{"formula": "Cl2 on a free-standing MoS2 monolayer", "case": "molecular adsorption, coverage 0.72 nm⁻²", "xc": "r2SCAN+rVV10", "net Bader charge of the adsorbate [e]": -0.09, "change in vacuum level on adsorption [eV]": 0.27}